Relaxed structures from a DFT study of interstitial N in GaAs (F-43m)

They can include metastable forms and reference structures, such as a clean host or a free molecule. Learned potentials proposed many of the starting structures, and made any amorphous part.

A periodic cell (As128Ga128N, net moment 1 μB), relaxed in DD-r2SCAN (8.6% exact exchange):
257
Lattice="-11.3152 11.3152 11.3152 11.3152 -11.3152 11.3152 11.3152 11.3152 -11.3152" pbc="T T T"
Ga 11.32 8.5 -8.493
As 7.122 7.109 -7.079
As 12.728 7.084 -7.075
As 9.915 9.92 -7.076
As 7.07 12.73 -7.072
Ga 11.322 5.668 -5.655
Ga 16.937 5.674 -5.658
Ga 8.515 8.514 -5.653
Ga 8.48 14.146 -5.654
Ga 5.74 5.715 -5.645
As 12.728 4.248 -4.238
As 7.109 4.255 -4.231
As 18.325 4.267 -4.22
As 4.255 7.07 -4.246
As 9.914 7.085 -4.238
As 15.539 7.087 -4.238
As 7.074 9.903 -4.242
As 9.894 12.733 -4.236
Ga 5.74 2.841 -2.772
Ga 11.322 2.831 -2.819
Ga 16.937 2.829 -2.813
Ga 2.834 5.651 -2.835
Ga 8.51 5.668 -2.818
Ga 14.136 5.665 -2.821
Ga 5.657 8.489 -2.828
Ga 11.317 8.498 -2.819
Ga 8.479 11.32 -2.823
Ga 5.634 14.151 -2.845
As 7.122 1.407 -1.378
As 12.729 1.412 -1.403
As 18.347 1.417 -1.393
As 4.255 4.241 -1.416
As 9.914 4.248 -1.402
As 15.539 4.248 -1.4
As 7.072 7.071 -1.415
As 12.73 7.082 -1.404
As 4.224 9.896 -1.429
As 9.895 9.904 -1.405
As 7.032 12.728 -1.436
As 4.227 15.574 -1.43
Ga 11.321 -0.007 0.013
Ga 16.949 -0.006 0.017
Ga 2.833 2.825 -0.009
Ga 8.515 2.833 0.027
Ga 14.133 2.831 0.015
Ga 19.794 2.825 -0.006
Ga 5.657 5.659 0.002
Ga 11.317 5.668 0.012
Ga 2.821 8.479 -0.007
Ga 8.473 8.489 0.003
Ga 5.622 11.316 -0.016
Ga 8.43 14.146 -0.03
Ga 2.821 14.155 -0.011
Ga 5.64 16.981 -0.008
As 1.414 -1.404 1.402
As 12.729 -1.427 1.425
As 4.246 1.414 1.408
As 9.915 1.411 1.433
As 15.547 1.416 1.427
As 21.21 1.411 1.407
As 1.411 4.23 1.406
As 7.074 4.245 1.417
As 12.726 4.252 1.428
As -1.401 7.06 1.41
As 4.224 7.058 1.41
As 9.895 7.082 1.418
As 1.413 9.896 1.41
As 7.01 9.878 1.391
As -1.399 12.732 1.407
As 4.225 12.735 1.409
As 9.794 12.694 1.363
As 1.408 15.582 1.392
As 7.044 15.565 1.408
As -1.403 18.401 1.402
Ga 5.634 -2.812 2.822
Ga 2.825 0.006 2.823
Ga 8.48 -0.004 2.827
Ga 14.14 -0.006 2.835
Ga 19.795 -0.001 2.825
Ga 0.002 2.815 2.824
Ga 5.657 2.827 2.827
Ga 11.317 2.834 2.842
Ga 16.972 2.831 2.831
Ga -2.8 5.631 2.825
Ga 2.818 5.643 2.827
Ga 8.479 5.664 2.833
Ga 14.148 5.667 2.833
Ga 0.007 8.477 2.827
Ga 5.622 8.471 2.829
Ga 11.305 8.493 2.842
Ga -2.802 11.309 2.822
Ga 2.821 11.314 2.827
Ga 8.409 11.283 2.797
Ga 5.638 14.146 2.827
Ga 0.009 14.155 2.819
Ga -2.804 16.983 2.822
Ga 2.821 16.985 2.818
As 7.032 -4.222 4.245
As 4.232 -1.401 4.244
As 9.894 -1.421 4.24
As 15.561 -1.421 4.242
As 1.417 1.415 4.243
As 7.07 1.415 4.243
As 12.732 1.415 4.243
As -1.4 4.225 4.247
As 4.232 4.231 4.242
As 9.895 4.251 4.247
As 15.561 4.25 4.244
As 1.413 7.061 4.246
As 7.031 7.051 4.241
As 12.73 7.085 4.243
As 9.794 9.849 4.208
As -1.399 9.893 4.245
As 4.225 9.895 4.248
As -4.203 12.73 4.243
As 1.411 12.73 4.243
As 7.047 12.73 4.243
As -1.399 15.566 4.241
As 4.225 15.565 4.238
As -4.193 7.036 4.251
Ga 11.042 11.46 5.513
Ga 11.317 -0.005 5.644
Ga 2.818 -2.813 5.66
Ga 8.479 -2.834 5.654
Ga 14.148 -2.838 5.654
Ga 0.002 0.014 5.663
Ga 5.657 0.002 5.659
Ga 16.972 -0.001 5.656
Ga 2.825 2.823 5.664
Ga 8.48 2.833 5.659
Ga 14.14 2.835 5.652
Ga 0.005 5.645 5.665
Ga 5.634 5.641 5.664
Ga 11.308 5.671 5.654
Ga -2.804 8.477 5.665
Ga 2.821 8.475 5.669
Ga 8.43 8.457 5.659
Ga -5.604 11.315 5.659
Ga 0.009 11.305 5.668
Ga 5.638 11.314 5.659
Ga 2.821 14.146 5.66
Ga -2.802 14.151 5.664
Ga 8.409 14.177 5.69
As 9.895 -4.252 7.069
As 1.411 -1.401 7.081
As 7.074 -1.415 7.07
As 12.726 -1.423 7.059
As 4.246 1.416 7.079
As 9.915 1.419 7.053
As 15.547 1.414 7.059
As 1.414 4.233 7.085
As 7.066 4.247 7.079
As -4.249 4.25 7.076
As 12.729 4.256 7.062
As -1.403 7.058 7.085
As 4.227 7.057 7.087
As 9.894 7.09 7.062
As -4.215 9.892 7.081
As 1.408 9.878 7.095
As 7.043 9.895 7.078
As -6.955 12.734 7.143
As -1.399 12.728 7.08
As 4.225 12.725 7.078
As 9.794 12.766 7.124
Ga 11.325 8.579 8.394
Ga 8.473 -5.66 8.484
Ga 5.657 -2.829 8.485
Ga 11.317 -2.838 8.475
Ga 2.833 0.004 8.496
Ga 8.515 -0.004 8.459
Ga 14.133 -0.002 8.471
Ga -0.007 2.826 8.5
Ga 5.654 2.83 8.5
Ga 11.321 2.836 8.474
Ga 2.822 5.641 8.512
Ga -2.827 5.655 8.497
Ga 8.488 5.669 8.484
Ga 14.137 5.684 8.47
Ga 0.008 8.449 8.524
Ga -5.659 8.493 8.481
Ga 5.639 8.479 8.494
Ga -2.804 11.308 8.497
Ga 2.821 11.305 8.498
Ga 8.43 11.314 8.516
As 12.716 7.131 9.842
As 9.895 -7.075 9.891
As 12.73 -4.253 9.891
As 7.072 -4.242 9.902
As 4.255 -1.411 9.903
As 9.914 -1.419 9.888
As 1.415 1.414 9.913
As 7.122 1.422 9.865
As 12.729 1.418 9.89
As -1.421 4.234 9.919
As 4.228 4.225 9.934
As 9.912 4.256 9.887
As -4.25 7.074 9.899
As 7.065 7.07 9.903
As -7.087 9.919 9.868
As -1.403 9.889 9.915
As 4.227 9.886 9.916
As 9.894 9.911 9.883
As 1.401 7.014 9.96
Ga 5.657 -5.659 11.314
Ga 11.318 -5.669 11.306
Ga 2.834 -2.822 11.322
Ga 8.51 -2.839 11.305
Ga -0.01 0.013 11.321
Ga 5.74 -0.012 11.258
Ga 11.322 -0.002 11.305
Ga 8.511 2.836 11.305
Ga 5.656 5.652 11.321
Ga 11.323 5.696 11.277
Ga -8.493 8.504 11.289
Ga -2.827 8.476 11.318
Ga 2.822 8.461 11.332
Ga 8.488 8.489 11.304
Ga -5.661 11.314 11.302
Ga 11.308 11.319 11.302
Ga 2.811 2.809 11.366
Ga 0.01 5.566 11.408
As 7.074 -7.074 12.728
As 4.255 -4.241 12.732
As 1.412 -1.404 12.74
As 7.109 -1.426 12.718
As 4.361 1.411 12.659
As 7.1 4.252 12.721
As 4.228 7.04 12.748
As -7.088 7.088 12.715
As -1.421 7.054 12.739
As -4.249 9.898 12.723
As 7.066 9.894 12.726
As 1.355 4.083 12.891
Ga 3.075 -0.146 13.998
Ga 5.74 -2.886 14.132
Ga 5.71 2.83 14.143
Ga -2.885 5.688 14.142
Ga -0.007 8.474 14.148
Ga 5.654 8.474 14.143
Ga 2.811 5.607 14.165
Ga -0.273 2.684 14.289
As 4.361 -1.485 15.555
N 0.345 1.414 15.558
As 2.128 1.415 15.558
As -1.521 4.295 15.594
As 4.36 4.314 15.563
As 1.415 7.06 15.559
Ga 5.654 -5.644 16.974
Ga 2.811 -2.777 16.953
Ga -0.01 5.652 16.96
Ga 3.074 2.975 17.119
As 1.355 -1.253 18.227
As 4.228 -4.21 18.369
As 1.412 4.234 18.378
Ga 2.811 0.021 19.751
Ga -0.01 2.816 19.796
As 1.415 1.415 21.204

A periodic cell (As128Ga128N, charge -1), relaxed in DD-r2SCAN (8.6% exact exchange):
257
Lattice="-11.3152 11.3152 11.3152 11.3152 -11.3152 11.3152 11.3152 11.3152 -11.3152" pbc="T T T"
Ga 11.324 8.501 -8.496
As 7.124 7.108 -7.076
As 12.729 7.083 -7.074
As 9.917 9.922 -7.077
As 7.071 12.732 -7.072
Ga 5.732 5.708 -5.654
Ga 11.322 5.667 -5.656
Ga 16.939 5.675 -5.654
Ga 8.516 8.515 -5.655
Ga 5.657 11.314 -5.659
As 7.104 4.253 -4.233
As 12.73 4.25 -4.236
As 18.33 4.268 -4.223
As 4.254 7.067 -4.248
As 9.915 7.085 -4.238
As 15.539 7.089 -4.237
As 7.075 9.903 -4.242
Ga 5.736 2.826 -2.78
Ga 11.319 2.831 -2.821
Ga 16.944 2.83 -2.814
Ga 8.506 5.666 -2.824
Ga 14.135 5.671 -2.816
Ga 5.656 8.485 -2.832
Ga 11.318 8.497 -2.816
Ga 8.481 11.318 -2.821
Ga 5.636 14.149 -2.845
As 7.124 1.406 -1.376
As 12.729 1.413 -1.405
As 18.348 1.415 -1.389
As 4.256 4.237 -1.423
As 9.913 4.249 -1.404
As 15.542 4.249 -1.401
As 7.072 7.07 -1.417
As 12.735 7.091 -1.395
As 4.224 9.895 -1.431
As 9.899 9.906 -1.404
As 7.032 12.727 -1.437
As 4.23 15.571 -1.429
Ga 11.321 -0.007 0.012
Ga 16.949 -0.004 0.02
Ga 2.83 2.821 -0.02
Ga 8.515 2.831 0.026
Ga 14.133 2.835 0.015
Ga 19.799 2.828 -0.01
Ga 5.654 5.655 -0.004
Ga 11.316 5.671 0.01
Ga 2.82 8.473 -0.013
Ga 8.476 8.489 0.001
Ga 0.006 11.313 -0.009
Ga 5.624 11.312 -0.017
Ga 8.434 14.139 -0.027
Ga 2.824 14.152 -0.01
Ga 5.643 16.979 -0.006
As 12.73 -1.426 1.424
As 18.378 -1.419 1.417
As 4.246 1.414 1.403
As 9.917 1.412 1.434
As 15.546 1.418 1.429
As 21.213 1.412 1.405
As 1.412 4.23 1.402
As 7.076 4.247 1.414
As 12.727 4.256 1.428
As -1.402 7.062 1.409
As 4.227 7.059 1.409
As 9.903 7.089 1.418
As 1.415 9.894 1.408
As 7.015 9.881 1.39
As -1.401 12.729 1.41
As 4.229 12.733 1.409
As 9.808 12.711 1.366
As 1.412 15.564 1.409
As 7.048 15.565 1.408
As -1.402 18.399 1.406
Ga 5.636 -2.813 2.824
Ga 2.826 0.007 2.819
Ga 8.479 -0.005 2.824
Ga 14.141 -0.005 2.835
Ga 19.798 0.002 2.824
Ga 0.004 2.816 2.821
Ga 5.657 2.827 2.822
Ga 11.319 2.836 2.842
Ga 16.973 2.836 2.831
Ga -2.8 5.632 2.827
Ga 2.817 5.643 2.823
Ga 8.484 5.668 2.83
Ga 14.145 5.678 2.836
Ga 0.004 8.479 2.827
Ga 5.629 8.472 2.828
Ga 11.321 8.512 2.835
Ga -2.813 11.313 2.826
Ga 2.823 11.312 2.826
Ga 8.424 11.288 2.79
Ga 0.008 14.143 2.83
Ga 5.646 14.144 2.829
Ga -2.803 16.984 2.824
Ga 2.824 16.983 2.821
As 7.032 -4.22 4.246
As 4.232 -1.4 4.243
As 9.894 -1.421 4.238
As 15.56 -1.421 4.244
As 1.418 1.415 4.242
As 7.071 1.415 4.241
As 12.733 1.416 4.243
As -1.398 4.224 4.246
As 4.231 4.229 4.24
As 9.897 4.253 4.246
As 15.561 4.255 4.244
As 7.033 7.047 4.243
As 1.414 7.062 4.245
As 12.731 7.096 4.247
As 9.784 9.835 4.202
As -1.404 9.894 4.246
As 4.231 9.896 4.247
As -4.218 12.73 4.243
As 7.057 12.731 4.242
As -1.401 15.563 4.244
As 4.229 15.564 4.24
As -4.191 7.033 4.252
As 1.413 12.722 4.251
Ga 11.001 11.475 5.498
Ga 11.317 -0.005 5.642
Ga 2.817 -2.812 5.661
Ga 8.481 -2.836 5.655
Ga 14.146 -2.842 5.652
Ga 0.002 0.015 5.663
Ga 5.657 0.002 5.659
Ga -2.836 2.834 5.662
Ga 2.826 2.822 5.663
Ga 8.482 2.834 5.655
Ga 14.142 2.839 5.651
Ga 0.006 5.646 5.665
Ga 5.634 5.638 5.662
Ga 11.308 5.68 5.655
Ga 8.437 8.447 5.664
Ga -2.809 8.477 5.668
Ga 2.823 8.478 5.665
Ga -5.627 11.31 5.663
Ga 0.006 11.301 5.672
Ga 5.648 11.315 5.658
Ga -2.813 14.147 5.66
Ga 2.823 14.147 5.661
Ga 8.425 14.183 5.685
As 12.603 10.024 6.949
As 9.899 -4.254 7.067
As 1.41 -1.4 7.082
As 7.075 -1.415 7.07
As 12.725 -1.424 7.058
As -1.421 1.42 7.079
As 4.244 1.414 7.079
As 9.917 1.42 7.051
As 15.547 1.415 7.058
As 1.415 4.234 7.084
As 7.063 4.241 7.077
As -4.252 4.253 7.076
As 12.731 4.259 7.06
As -1.403 7.059 7.085
As 4.23 7.061 7.083
As 9.892 7.079 7.079
As -4.219 9.893 7.08
As 1.41 9.877 7.097
As 7.05 9.894 7.079
As -1.404 12.727 7.079
As 4.231 12.726 7.077
As -6.962 12.756 7.129
As 9.784 12.771 7.138
Ga 11.344 8.536 8.437
Ga 8.476 -5.658 8.484
Ga 14.143 -5.685 8.458
Ga 5.656 -2.826 8.488
Ga 11.318 -2.842 8.476
Ga 2.831 0.006 8.5
Ga 8.516 -0.002 8.458
Ga 14.132 -0.003 8.47
Ga -0.005 2.826 8.501
Ga 5.656 2.826 8.498
Ga 11.324 2.838 8.472
Ga 2.825 5.647 8.507
Ga -2.827 5.656 8.499
Ga 8.486 5.661 8.483
Ga 14.141 5.685 8.472
Ga 0.009 8.447 8.526
Ga -5.666 8.494 8.479
Ga 5.645 8.481 8.492
Ga -2.809 11.305 8.496
Ga 2.823 11.308 8.495
Ga 8.437 11.309 8.526
As 9.903 -7.075 9.884
As 12.735 -4.262 9.882
As 7.072 -4.24 9.903
As 4.254 -1.409 9.906
As 9.915 -1.419 9.888
As 1.413 1.415 9.915
As 7.124 1.419 9.865
As 12.729 1.417 9.89
As -1.422 4.234 9.919
As 4.234 4.234 9.922
As 9.914 4.251 9.889
As -4.252 7.075 9.898
As 7.068 7.071 9.902
As 12.719 7.092 9.881
As -7.1 9.923 9.856
As -1.403 9.888 9.914
As 4.23 9.89 9.913
As 9.892 9.894 9.894
As 1.402 7.013 9.96
Ga 5.654 -5.653 11.318
Ga 11.316 -5.667 11.302
Ga 2.828 -2.8 11.343
Ga 8.506 -2.833 11.307
Ga -0.008 0.011 11.335
Ga 5.732 -0.004 11.265
Ga 8.512 2.834 11.305
Ga 5.661 5.654 11.319
Ga 11.325 5.672 11.301
Ga -8.489 8.501 11.288
Ga -2.827 8.474 11.317
Ga 2.825 8.466 11.326
Ga 8.486 8.49 11.312
Ga -5.668 11.309 11.293
Ga 11.308 11.318 11.293
Ga 2.819 2.822 11.352
Ga 0.012 5.563 11.411
As 4.358 1.433 12.645
As 7.076 -7.072 12.726
As 4.256 -4.234 12.736
As 7.104 -1.424 12.72
As 7.108 4.255 12.718
As -7.085 7.087 12.717
As -1.422 7.054 12.739
As 4.234 7.051 12.739
As -9.9 9.913 12.714
As -4.252 9.898 12.72
As 1.437 -1.365 12.763
As 1.372 4.092 12.881
Ga 5.736 -2.878 14.147
Ga 3.044 -0.014 14.06
Ga 5.703 2.84 14.133
Ga -2.881 5.685 14.149
Ga -0.005 8.472 14.148
Ga 5.656 8.475 14.147
Ga 2.819 5.621 14.152
Ga -0.208 2.679 14.294
As 4.353 -1.471 15.533
As 4.358 4.328 15.54
N 0.307 1.422 15.551
As -1.508 4.292 15.578
As 1.413 7.058 15.558
As 2.062 1.041 15.932
Ga 5.647 -5.635 16.979
Ga 2.796 -2.735 16.957
Ga 3.044 2.913 16.987
Ga -0.008 5.638 16.962
As 1.437 4.21 18.338
As 4.215 -4.199 18.365
Ga 2.796 0.016 19.708
Ga 0.006 2.823 19.776
As 1.416 1.411 21.193

A periodic cell (As128Ga128N, charge +1), relaxed in r2SCAN:
257
Lattice="-11.3358 11.3358 11.3358 11.3358 -11.3358 11.3358 11.3358 11.3358 -11.3358" pbc="T T T"
Ga 11.327 8.659 -8.66
As 12.746 7.197 -7.194
As 9.906 9.956 -7.122
Ga 5.665 5.663 -5.665
Ga 11.336 5.738 -5.738
Ga 8.5 8.508 -5.692
Ga 8.495 14.167 -5.668
As 12.74 4.298 -4.3
As 9.922 7.106 -4.274
As 7.079 9.917 -4.261
As 9.915 12.748 -4.261
As 4.244 7.07 -4.244
Ga 14.153 5.684 -2.852
Ga 5.703 2.834 -2.835
Ga 2.836 5.649 -2.817
Ga 8.515 5.679 -2.848
Ga 5.668 8.495 -2.836
Ga 11.334 8.515 -2.844
Ga 2.818 11.331 -2.814
Ga 8.496 11.333 -2.841
Ga 5.667 14.168 -2.833
Ga 2.849 17 -2.845
As 7.121 1.421 -1.423
As 4.31 4.277 -1.422
As 9.93 4.265 -1.429
As 15.556 4.266 -1.426
As 1.417 7.07 -1.41
As 7.107 7.099 -1.424
As 12.747 7.1 -1.426
As 4.253 9.914 -1.417
As 9.919 9.927 -1.423
As 7.084 12.749 -1.42
As 1.413 12.756 -1.402
As 4.258 15.59 -1.414
As 1.431 18.42 -1.423
As 1.696 1.254 -1.25
Ga 5.727 0.001 0.001
Ga 11.339 -0.001 -0.001
Ga 21.915 0.032 0.032
Ga 8.528 2.843 -0.003
Ga 14.148 2.842 -0.008
Ga 19.678 2.917 -0.013
Ga 0.001 5.655 0.007
Ga 5.709 5.69 0.007
Ga 11.337 5.682 -0.004
Ga 16.947 5.708 -0.009
Ga 2.839 8.494 -0.002
Ga 8.512 8.515 0
Ga -0.005 11.334 0.003
Ga 5.667 11.335 -0.001
Ga 2.839 14.175 0.001
Ga 8.507 14.16 -0.002
Ga 2.967 2.886 0.054
N 1.076 0.199 0.199
As 1.696 -1.25 1.254
As 7.121 -1.424 1.421
As 4.358 1.445 1.445
As 9.931 1.419 1.42
As 15.552 1.419 1.42
As 1.43 4.232 1.405
As 7.126 4.27 1.418
As 12.744 4.259 1.416
As 18.33 4.309 1.437
As 4.256 7.078 1.414
As 9.929 7.101 1.418
As 15.555 7.112 1.422
As 1.417 9.913 1.405
As 7.083 9.919 1.418
As 9.916 12.747 1.421
As 4.254 12.756 1.417
As 1.418 15.6 1.409
As 20.969 1.552 1.552
Ga 5.703 -2.835 2.834
Ga 8.528 -0.003 2.844
Ga 14.148 -0.008 2.842
Ga 0.016 2.818 2.818
Ga 11.338 2.84 2.841
Ga 16.952 2.841 2.842
Ga 2.843 5.657 2.833
Ga 8.525 5.685 2.84
Ga 14.154 5.677 2.835
Ga 0.005 8.494 2.82
Ga 5.666 8.501 2.832
Ga 11.339 8.515 2.838
Ga 2.823 11.338 2.817
Ga 8.494 11.337 2.838
Ga -0.002 14.178 2.82
Ga 5.667 14.176 2.835
Ga 2.833 17.027 2.814
Ga 19.678 -0.014 2.917
Ga 2.967 0.054 2.887
Ga 5.744 2.861 2.861
As 1.43 1.405 4.232
As -1.421 4.234 4.234
As 4.268 4.247 4.247
As -4.25 7.084 4.248
As 1.413 7.071 4.237
As 7.084 7.085 4.25
As -1.406 9.915 4.232
As 4.227 9.913 4.23
As -4.235 12.758 4.241
As 1.411 12.76 4.234
As -1.412 15.609 4.229
As 4.242 15.604 4.24
As 12.74 -4.3 4.298
As 4.31 -1.422 4.278
As 9.93 -1.429 4.266
As 15.556 -1.427 4.266
As 7.126 1.417 4.271
As 12.744 1.416 4.26
As 18.33 1.437 4.31
As 9.927 4.261 4.261
As 15.56 4.261 4.261
As 12.747 7.093 4.257
As 9.914 9.922 4.257
As 7.08 12.754 4.26
Ga 2.836 -2.818 5.65
Ga -2.81 8.494 5.648
Ga 5.622 11.344 5.637
Ga 2.816 14.188 5.647
Ga 5.665 -5.666 5.663
Ga 11.336 -5.738 5.738
Ga 14.153 -2.852 5.685
Ga 8.515 -2.848 5.679
Ga 0.001 0.006 5.656
Ga 5.709 0.007 5.69
Ga 11.337 -0.004 5.683
Ga 16.947 -0.009 5.708
Ga 2.843 2.833 5.658
Ga 8.525 2.84 5.685
Ga 14.154 2.835 5.677
Ga -0.002 5.654 5.654
Ga 5.669 5.669 5.67
Ga 11.335 5.678 5.679
Ga 17.008 5.661 5.661
Ga 2.82 8.495 5.655
Ga 8.492 8.506 5.665
Ga -5.638 11.33 5.656
Ga 0.002 11.337 5.651
Ga 11.335 11.328 5.675
Ga -2.82 14.182 5.654
Ga 8.501 14.161 5.689
As 7.011 9.901 7.042
As 9.922 -4.274 7.106
As 4.244 -4.244 7.07
As 1.417 -1.411 7.07
As 7.107 -1.424 7.1
As 12.747 -1.426 7.1
As 4.256 1.414 7.078
As 9.929 1.418 7.102
As 15.555 1.422 7.112
As -4.25 4.248 7.085
As 1.413 4.237 7.071
As 7.084 4.249 7.085
As 12.747 4.257 7.093
As -7.065 7.082 7.082
As -1.409 7.073 7.073
As 4.227 7.072 7.073
As 9.907 7.095 7.096
As -4.209 9.917 7.062
As 1.409 9.915 7.072
As 9.91 12.715 7.119
As -7.046 12.75 7.078
As -1.405 12.762 7.068
As 4.218 12.761 7.066
As -4.236 15.592 7.075
As 7.073 15.581 7.088
As 12.746 -7.194 7.197
Ga 8.374 11.342 8.438
Ga 8.5 -5.692 8.508
Ga 5.668 -2.836 8.495
Ga 11.334 -2.845 8.515
Ga 2.839 -0.002 8.494
Ga 8.512 0 8.515
Ga 0.005 2.819 8.494
Ga 5.666 2.832 8.502
Ga 11.339 2.838 8.515
Ga -2.81 5.648 8.495
Ga 2.82 5.654 8.496
Ga 8.492 5.665 8.506
Ga -5.584 8.466 8.466
Ga 0.002 8.492 8.492
Ga 5.62 8.493 8.493
Ga 11.361 8.494 8.495
Ga -8.387 11.249 8.457
Ga -2.807 11.337 8.491
Ga 2.812 11.339 8.49
Ga 0.003 14.197 8.472
Ga 5.62 14.183 8.484
Ga 11.327 -8.66 8.659
As 9.719 9.815 9.816
As 7.079 -4.262 9.917
As 4.253 -1.418 9.914
As 9.919 -1.424 9.927
As 1.417 1.405 9.913
As 7.083 1.418 9.92
As -1.406 4.232 9.916
As 4.227 4.23 9.914
As 9.914 4.257 9.922
As 7.011 7.042 9.901
As -4.209 7.062 9.918
As 1.409 7.072 9.915
As -6.964 9.883 9.883
As -1.404 9.914 9.914
As 4.216 9.913 9.914
As 1.404 12.765 9.903
As 7.016 12.758 9.908
As 9.906 -7.122 9.956
Ga -8.387 8.457 11.249
Ga 2.818 -2.814 11.331
Ga 8.496 -2.841 11.334
Ga -0.005 0.003 11.335
Ga 5.667 -0.001 11.335
Ga 2.823 2.817 11.338
Ga 8.494 2.838 11.338
Ga 5.622 5.637 11.344
Ga -5.638 5.655 11.33
Ga 0.002 5.651 11.337
Ga 11.335 5.675 11.328
Ga 8.374 8.438 11.342
Ga -2.807 8.491 11.337
Ga 2.812 8.489 11.339
Ga 5.613 11.334 11.335
As 9.915 -4.261 12.748
As 7.084 -1.42 12.75
As 9.916 1.421 12.747
As 9.91 7.119 12.716
As 1.413 -1.402 12.757
As 4.254 1.416 12.756
As -4.235 4.241 12.758
As 1.411 4.233 12.76
As 7.08 4.26 12.754
As -7.046 7.078 12.75
As -1.405 7.068 12.762
As 4.218 7.066 12.761
As 1.404 9.903 12.765
As 7.016 9.908 12.758
Ga 8.495 -5.668 14.167
Ga 5.668 -2.833 14.168
Ga 2.839 0.001 14.175
Ga 8.507 -0.003 14.16
Ga -0.002 2.819 14.179
Ga 5.667 2.835 14.177
Ga 2.816 5.647 14.188
Ga -2.82 5.654 14.182
Ga 8.501 5.689 14.162
Ga 0.003 8.471 14.198
Ga 5.62 8.484 14.183
As 4.259 -1.414 15.591
As 1.418 1.409 15.6
As -1.412 4.228 15.609
As 4.242 4.239 15.604
As -4.236 7.075 15.593
As 7.073 7.088 15.581
Ga 2.849 -2.845 17
Ga 2.833 2.814 17.027
As 1.431 -1.423 18.42
